DFT results

According to WC, Rh3Mn2Ge in P-3m1 has a N(E) within ~0.2 eV of E_F of 0.283 states/eV per atom, a spin polarisation in the vicinity of the Fermi level of 69.25 % and a highest spin moment of any atom of 3.740 Bohr magnetons.
At the HSE06+D3(BJ) level, the neutral point defect Se_Pt (site 1 of 3) in Pt3Sn2SSe9 in P3m1 (45-atom supercell) shows a theoretical E_LUMO − E_HOMO of 0.170 eV.
At the GW (G0W0 from r2SCAN) level, the point defect S_O in AuO in I41/a (substitution level 1/16) shows a theoretical widest band gap in the vicinity of the Fermi level of 1.173 eV and a theoretical E_LUMO − E_HOMO of 1.173 eV.
According to r2SCAN+rVV10, SnSrS3 in R-3 (remark: doubtful) has an electron effective mass m* of 0.35 m0.
At the MACE-MPA-0 (machine-learned potential) level, IrRu4Sc6 in Imm2 shows a transverse sound velocity v_t of the polycrystalline aggregate of 2.601 km s⁻¹ and a θ_D from elastic constants of 331.4 K.
According to PET-OMat-S+D3(BJ) (machine-learned potential), RbNaMg2P2 in P4mm has a c44 of 9.96 GPa and an isotropic Poisson ratio (VRH) of 0.247.
At the DFT-PBEsol level, the point defect Pb_Sb in LaMg8Sb6 in R-3 (substitution level 1/12) (remark: doubtful) shows a substitution energy of 0.9 eV.
According to r2SCAN+rVV10, the neutral point defect Vac_Zr in NiCoZr4 in I422 (24-atom supercell) has a N(E) within ~0.4 eV of E_F of 1.110 states/eV per atom.